{"compound": "gaseous SrF⁻", "system": "singlet, anion of: strontium monofluoride", "method": "ωB97X-D3(BJ)", "Sr–F interatomic distance [Å]": 2.171}